At the RPBE on rescaled PBEsol geometries level, the step along [001] on the (110) surface of Ta (space group Im-3m) (unreconstructed, one layer high) (remark: not checked against measurements; not resolved from the numerical error) shows a step-step interaction coefficient A (energy per unit length A/w², terrace width w) of 252 meV Å. According to r2SCAN+rVV10 on rescaled PBEsol geometries, the step along [1-10] on the (110) surface of Cu (space group #225) (single-layer height, without reconstruction) (remark: not checked against measurements; not converged with the slab's thickness or the k-mesh; not resolved from the numerical error) has a step-step interaction coefficient A (energy per unit length A/w², terrace width w) of 90 meV Å.